Simulation summary

At the optB88-vdW//r2SCAN+rVV10 level, bis(tert-butylimido)bis(dimethylamido)molybdenum adsorbed on a full inhibitor layer of trimethoxy(propyl)silane (bound by Si(nPr)(OMe)3 + H* → SiC5H13O2* + CH4O; 2.8 per nm²) on a-SiO2 with a surface OH coverage of 4.1 per nm² (1.45 nm² cell) (remark: not checked against measurements; one patch of a glass that a learned potential made; the slab has a lower form) shows a molecular adsorption energy (negative if bound) of -1.12 eV.